{"formula": "trigonal IrGe4", "sg": "#152", "case": "Zn on the Ge site (site 2 of 3), 1-in-24 replacement", "xc": "PET-OMAD-S (machine-learned potential)", "substitutional energy [eV]": 0.59}
{"formula": "hexagonal Ta3CN2", "sg": "#187", "case": "Si on the C site, 1-in-8 replacement", "xc": "OFR2", "remark": "doubtful: it includes the strain energy of another functional's geometry", "substitutional energy [eV]": 3.65}
{"formula": "tetragonal In2Al3P5", "sg": "#119", "case": "S on the P site (next to 4 In), 1-in-25 replacement", "xc": "DFT-PBEsol", "substitutional energy [eV]": 0.15}
{"formula": "Cr2AgS4", "sg": "I41/amd", "case": "Hg substituting for Ag, 1 in 4", "xc": "DFT (LDA)", "remark": "doubtful: it includes the strain energy of another functional's geometry", "substitutional energy [eV]": -0.08}